Tricarbonyl(1,3-cyclohexadiene)ruthenium adsorbed on a full inhibitor layer of bis(dimethylamino)dimethylsilane (bound by SiMe2(NMe2)2 → SiC4H12N* + C2H6N*; 1.1 per nm²) on clean TiN(100) surface (1.78 nm² cell) was studied in transition-state theory on r²SCAN+rVV10 (remark: not checked against measurements; with estimated vibrations), where its activation energy for molecular desorption from the Arrhenius equation at 250 °C equals 0.99 eV, its log10 of the prefactor of molecular desorption in s⁻¹ at 250 °C equals 19.8, its log10 of the molecular desorption rate constant in s⁻¹ at 150 °C equals 8.0, its log10 of the molecular desorption rate constant in s⁻¹ at 250 °C equals 10.2 and its log10 of the molecular desorption rate constant in s⁻¹ at 350 °C equals 11.8.
Aniline adsorbed on bare Mo(110) slab (1.12 nm² cell) was studied in transition-state theory on r²SCAN+rVV10, where its activation energy for molecular desorption from the Arrhenius equation at 250 °C equals 3.48 eV, its log10 of the prefactor of molecular desorption in s⁻¹ at 250 °C equals 19.2, its log10 of the molecular desorption rate constant in s⁻¹ at 150 °C equals -22.3, its log10 of the molecular desorption rate constant in s⁻¹ at 250 °C equals -14.3, its log10 of the molecular desorption rate constant in s⁻¹ at 350 °C equals -9.0 and its log10 of the molecular desorption rate constant in s⁻¹ at 450 °C equals -5.1.
Tricarbonyl(trimethylenemethane)ruthenium adsorbed on a full inhibitor layer of pivalic acid (bound by tBuCOOH + OH* → C5H9O2* + H2O; 2.8 per nm²), less one molecule per cell, on amorphous SiO2 with 4.1×10¹⁴ OH/cm² (1.45 nm² cell) was studied in transition-state theory on r²SCAN+rVV10 (remark: not checked against measurements; one patch of a glass that a learned potential made; the slab has a lower form; with estimated vibrations), where its activation energy for molecular desorption from the Arrhenius equation at 250 °C equals 0.60 eV, its log10 of the prefactor of molecular desorption in s⁻¹ at 250 °C equals 17.6, its log10 of the molecular desorption rate constant in s⁻¹ at 150 °C equals 10.3, its log10 of the molecular desorption rate constant in s⁻¹ at 250 °C equals 11.7 and its log10 of the molecular desorption rate constant in s⁻¹ at 350 °C equals 12.7.
Within transition-state theory on HSE06-D3(BJ)//r²SCAN+rVV10, CF3C2H4SH adsorbed on amorphous HfO2 with 6.7×10¹⁴ OH/cm² (1.19 nm² cell) (remark: not checked against measurements; one patch of a glass that a learned potential made) is found to have an activation energy for molecular desorption from the Arrhenius equation at 250 °C of 1.03 eV, a log10 of the molecular desorption rate constant in s⁻¹ at 150 °C of 6.4, a log10 of the molecular desorption rate constant in s⁻¹ at 250 °C of 8.8, a log10 of the molecular desorption rate constant in s⁻¹ at 350 °C of 10.3 and a log10 of the molecular desorption rate constant in s⁻¹ at 450 °C of 11.5.
Tetrakis(dimethylamido)zirconium adsorbed on a full inhibitor layer of bis(dimethylamino)dimethylsilane (bound by SiMe2(NMe2)2 → SiC4H12N* + C2H6N*; 1.3 per nm²), less one molecule per cell, on bare W(110) (1.48 nm² cell) was studied in transition-state theory on optB88-vdW//r²SCAN+rVV10 (remark: not checked against measurements; its electronic state is in doubt; with estimated vibrations), where its activation energy for molecular desorption from the Arrhenius equation at 250 °C equals 2.30 eV, its log10 of the molecular desorption rate constant in s⁻¹ at 150 °C equals -3.4, its log10 of the molecular desorption rate constant in s⁻¹ at 250 °C equals 1.9 and its log10 of the molecular desorption rate constant in s⁻¹ at 350 °C equals 5.5.
Within transition-state theory on ωB97M-V//r²SCAN+rVV10, Mo(CO)6 adsorbed on a full inhibitor layer of butanoic acid (bound by nPrCOOH + NH2* → C4H7O2* + NH3; 4.3 per nm²), less one molecule per cell, on amorphous Si3N4 with 4.3 NH2 and 4.3 NH per nm² (1.16 nm² cell) (remark: not checked against measurements; one patch of a glass that a learned potential made; the slab has a lower form; with estimated vibrations) is found to have an activation energy for molecular desorption from the Arrhenius equation at 250 °C of 0.58 eV, a log10 of the molecular desorption rate constant in s⁻¹ at 150 °C of 9.5, a log10 of the molecular desorption rate constant in s⁻¹ at 250 °C of 10.9 and a log10 of the molecular desorption rate constant in s⁻¹ at 350 °C of 11.8.
HfCl4 adsorbed on a full inhibitor layer of 3-hexyne (bound by hexyne → C6H9* + ½ H2; 3.2 per nm²) on bare Ru(0001) slab (1.57 nm² cell) was studied in transition-state theory on optB88-vdW//r²SCAN+rVV10 (remark: not checked against measurements; with estimated vibrations), where its activation energy for molecular desorption from the Arrhenius equation at 250 °C equals 0.46 eV, its log10 of the molecular desorption rate constant in s⁻¹ at 150 °C equals 11.0, its log10 of the molecular desorption rate constant in s⁻¹ at 250 °C equals 12.0 and its log10 of the molecular desorption rate constant in s⁻¹ at 350 °C equals 12.7.
Within transition-state theory on HSE06-D3(BJ)//r²SCAN+rVV10, MoOF4 adsorbed on amorphous Al2O3 with 7.2×10¹⁴ OH/cm² (1.11 nm² cell) (remark: not checked against measurements; one patch of a glass that a learned potential made; the reference surface relaxed to a lower form; the slab has a lower form) is found to have an activation energy for molecular desorption from the Arrhenius equation at 250 °C of 1.99 eV, a log10 of the molecular desorption rate constant in s⁻¹ at 150 °C of -6.2, a log10 of the molecular desorption rate constant in s⁻¹ at 250 °C of -1.7, a log10 of the molecular desorption rate constant in s⁻¹ at 350 °C of 1.4 and a log10 of the molecular desorption rate constant in s⁻¹ at 450 °C of 3.6.